Simulation summary

monoclinic Nb2CoAl4 (space group Cm, no. 8), without spin polarization | r²SCAN | volume: 15.2 A^3/atom
SnGeSeTe (space group Pmmm), at 2 GPa | PBEsol | volume: 25.4 A^3/atom
In2NP (space group Cm) | PBEsol | volume: 19.9 A^3/atom
monoclinic Au2InSn (space group Cm, no. 8) | BEEF-vdW (remark: doubtful: it includes the strain energy of another functional's geometry) | energy difference ΔE with respect to the R3m ordered configuration: 19.00 meV/atom
C40 TiSi2 (space group P6222), +1% biaxial strain in the (10-10) plane | r²SCAN+D3(BJ) | density of states within about 0.2 eV of the Fermi energy: 0.368 states/eV per atom | strain-induced change in total energy: 3.524 meV/atom | mean in-plane stress (negative in compression): 4.115 GPa
monoclinic Cd2Ge2As3P (space group C2, no. 5) | PBEsol | volume: 24.2 A^3/atom
rhombohedral CoNi3Fe4 (space group R3m, no. 160) | EAM (force field) | volume: 11.3 A^3/atom
B2 WMo | EAM (force field) | volume: 15.9 A^3/atom